| Crystal | Case | Functional | Remark | Energy relative to the wurtzite phase [meV per formula unit] |
|---|---|---|---|---|
| Li+Hf co-substituted rocksalt GaN (cation-site fractions: 2.08% Li, 4.17% Hf) | zero stress, one Ga₄₅Hf₂LiN₄₈ special quasirandom structure (SQS) | PBEsol | the same calculation in r2SCAN+rVV10 missed its lab check | 740.0 |
| lithium and aluminum co-doped zinc blende ZnO, 8.33 at.% Li and 8.33 at.% Al on the cation sublattice | zero stress, one Zn₄₀Li₄Al₄O₄₈ special quasirandom structure (SQS) | LDA | not checked against measurements | -6.1 |
| In+Gd co-substituted rocksalt AlN (cation-site fractions: 4.17% In, 4.17% Gd) | zero stress, one Al₄₄In₂Gd₂N₄₈ special quasirandom structure (SQS) | HSE06 on r²SCAN+rVV10 geometries | the same calculation in r2SCAN+rVV10 missed its lab check | 386.0 |
| zinc blende AlN with Zn on 12.5% of the cation sites and Ge on 12.5% of the cation sites | stress-free, one quasi-random Al36Zn6Ge6N48 cell | HSE06 on r²SCAN+rVV10 geometries | not checked against measurements | -1.9 |
| magnesium and zirconium co-doped zinc blende AlN, 25 at.% Mg and 25 at.% Zr on the cation sublattice | zero stress, one Al₂₄Mg₁₂Zr₁₂N₄₈ special quasirandom structure (SQS) | HSE06 on r²SCAN+rVV10 geometries | not checked against measurements | 181.0 |
| Mg+Si co-substituted rocksalt Al₀.₇₅Sc₀.₂₅N (cation-site fractions: 2.08% Mg, 2.08% Si) | zero stress, one Al₃₄Sc₁₂SiMgN₄₈ special quasirandom structure (SQS) | LDA | the same calculation in r2SCAN+rVV10 missed its lab check | 57.6 |
| layered hexagonal AlN co-doped with 12.5 cat% Li and 12.5 cat% V, held flat | zero stress, one Al₃₆Li₆V₆N₄₈ special quasirandom structure (SQS) | HSE06 on r²SCAN+rVV10 geometries | not checked against measurements; a structure wasn't relaxed in its final electronic state; a structure has almost no gap, so the k-mesh may be too coarse; sensitive to the k-mesh or electronic state | 61.5 |
| Zn+Zr co-substituted rocksalt Al₀.₇₅Sc₀.₂₅N (cation-site fractions: 2.08% Zn, 2.08% Zr) | zero stress, one Al₃₄Sc₁₂ZrZnN₄₈ special quasirandom structure (SQS) | LDA | the same calculation in r2SCAN+rVV10 missed its lab check | 63.3 |
| layered hexagonal (held flat) BeO with Mg on 16.7% of the cation sites | stress-free, one quasi-random Be40Mg8O48 cell | PBEsol | not checked against measurements | 249.0 |
| h-BN-like Zn₀.₆₇Mg₀.₃₃O with 8.33% Ga and 4.17% compensating vacancies on the cation sublattice, constrained to be planar | zero stress, one Zn₂₆Mg₁₆Ga₄O₄₈ special quasirandom structure (SQS) | r²SCAN | not checked against measurements | 15.6 |
| cubic (zinc blende) Al₀.₇₅Sc₀.₂₅N with 8.33% cation substitution by Be and 8.33% anion substitution by O | zero stress, one Al₃₂Sc₁₂Be₄N₄₄O₄ special quasirandom structure (SQS) | LDA | not checked against measurements | 91.5 |
| layered hexagonal AlN co-doped with 37.5 cat% Mg and 12.5 cat% W, held flat | zero stress, one Al₂₄Mg₁₈W₆N₄₈ special quasirandom structure (SQS) | r²SCAN+rVV10 | not checked against measurements; a structure wasn't relaxed in its final electronic state; a structure has almost no gap, so the k-mesh may be too coarse; sensitive to the k-mesh or electronic state | 15.6 |
| layered hexagonal AlN co-doped with 25 cat% Zn and 25 cat% Ge, held flat | zero stress, one Al₂₄Zn₁₂Ge₁₂N₄₈ special quasirandom structure (SQS) | LDA | not checked against measurements | 350.3 |
| layered hexagonal GaN co-doped with 8.33 cat% Be and 8.33 cat% Sn, held flat | zero stress, one Ga₄₀Be₄Sn₄N₄₈ special quasirandom structure (SQS) | r²SCAN | not checked against measurements | 429.0 |
| layered hexagonal AlN co-doped with 12.5 cat% Ga and 12.5 cat% Lu, held flat | zero stress, one Al₃₆Ga₆Lu₆N₄₈ special quasirandom structure (SQS) | PBEsol | not checked against measurements | 193.3 |